| Compound | Symmetry | Method | Energy of mixing from Cd3Zn2S3Se2 and Cd3Zn2S3Te2 in the Cm structure [meV/atom] |
|---|---|---|---|
| Zn4Cd6S6Te3Se | P1, #1 | DFT-PBEsol | 0.510 |